First-principles data

ZrTi3Si3Ge in Pm, No. 6, biaxially strained by -0.75% in the (001) plane / DFT (PBE) / longest center-to-vertex distance in the Ge coordination polyhedron: 2.833 Å / out-of-plane strain normal to (001): 0.675 %
Au2O in Pn-3m, No. 224 / HSE06+D3(BJ) / computed E_g^dir: 1.148 eV
PtNi3Ge4 in Pm, No. 6 / DFT (PBE) / shortest Ge–X distance (X in the first shell): 2.331 Å / longest center-to-vertex distance in the Ge coordination polyhedron: 2.876 Å
SnGeS2, atomically thin sheet, at the lattice parameters of SnGeSe2 / MS2 / E_vac − E_VBM: 5.41 eV